Calculated properties

Compound; System; Theory; Remark; Polarisation switching barrier [meV per formula unit]; Energy of the switched state referenced to the as-built state, dopants staying on the same sites [meV per formula unit]; c-axis spontaneous polarization, half the polarization change on switching [μC cm⁻²]
Hf0.5Zr0.5O2 (polar orthorhombic, No. 29) doped with Nb on 6.25% of cation sites and N on 3.12% of anion sites; zero stress, one Hf15Zr15Nb2O62N2 SQS supercell, coherent switching path through the t-phase; r2SCAN; not checked against measurements; 56.0; -1.3; 51.0